First-principles data

When the reaction O-H* + ZnEt2 → O-ZnEt* + C2H6 (ZnEt2 = diethylzinc) at a full inhibitor layer of (dimethylamino)trimethylsilane (bound by SiMe3(NMe2) + H* → SiC3H9* + C2H7N; 2.8 per nm²) on amorphous SiO2 with 4.1 OH per nm² (1.45 nm² cell, gas at 10 Pa) is calculated with transition-state theory on optB88-vdW//r2SCAN+rVV10 (remark: not checked against measurements; one patch of a glass that a learned potential made; the slab has a lower form; with estimated vibrations), the log₁₀ of the net reaction rate per surface site (s⁻¹) at 150 °C, side reactions ignored is -7.1, the log₁₀ of the net reaction rate per surface site (s⁻¹) at 250 °C, side reactions ignored is -6.0 and the log₁₀ of the net reaction rate per surface site (s⁻¹) at 350 °C, side reactions ignored is -5.3.